Calculated properties

AlSbO3 [#221]; revPBE; K0 179 GPa